ScV2 (110) (space group I4/mmm, #139) (9.0 Å film) was studied in HSE, where its density of states within about 0.2 eV of the Fermi level equals 0.402 states/eV per atom.